First-principles data

| Formula | Symmetry | Case | Method | Remark | Defect formation energy [eV] |
|---|---|---|---|---|---|
| Rh4PtAl5 | P4/mmm | neutral Rh vacancy (site 1 of 2), 40-atom cell, from the pure elements | HSE06 | doubtful: it includes the strain energy of another functional's geometry | 2.7 |